Simulation summary

Formula	Space group	Case	Method	Remark	Bulk modulus K [GPa]
HfIr	P4/mmm	on the lattice of NbIr	PBEsol	-	312
FeIn₄	Im3̄m	-	HSEsol	doubtful	59
Ba₂SnSTe₂Se	Immm	-	PET-MAD-S 1.6 (machine-learned potential)	-	36
Rb₂MgBr₂Cl₂	I4/mmm	-	PBEsol	-	21
K₂FeSe₂	Ibam	-	PBEsol	-	25
GdAgOSe	P4/nmm	-	PBEsol	-	83
BaFeCoO₆	P312	at 1.5 GPa	r2SCAN	-	117
Cr₂TaNbC₄	Imma	Imma order with 62% unlike pairs	PET-OMat-S (machine-learned potential)	not the ground state	228